monoclinic gallia, potassium substituting for gallium, octahedral Ga site, charge -2 | DFT (r2SCAN) | distance of the potassium atom from its nominal lattice position 0.24 Å
amorphous oxide with a metal composition of In:Ga:Zn = 1:3:6, O atom (bonded to 1 In, 1 Ga and 1 Zn; 2.91 Å from the defect) at an O vacancy (charge +2; the missing O was bonded to 1 Ga and 2 Zn; nearest metals Zn at 2.3 Å, Zn at 2.4 Å, Ga at 2.5 Å, Zn at 2.9 Å and Ga at 3.0 Å) | LAK on r2SCAN geometries (remark: such values missed their lab check; a learned potential made the glass) | NQCC C_Q for ¹⁷O 5.44 MHz
restructured C54 TiSi2(001) with 15.3 F nm⁻² adsorbed on the initially bare surface, 1.57 nm² cell | r2SCAN+rVV10 (remark: a rebuilt layer, which a real surface needn't reach) | broken back-bond count per simulation cell 47
intermediate of the gas-phase ligand exchange Sc(Me-amd)Cp2 + AlCl3 → Sc(Me-amd)CpCl + AlCpCl2, singlet, with both the old and the new bonds; Me-amd: N,N'-dimethylacetamidinate | ωB97X-D3(BJ) | relative entropy at 298 K and 1 bar (vs. separated reactants) -192.4 J/(mol K) | sum of Hirshfeld charges on the atoms of the first reactant 0.20 e